DFT results

Within r2SCAN meta-GGA, ZrTi₂TaSi₈ in C222, orthorhombic is found to have a mean atomic volume of 14.8 Å³/atom.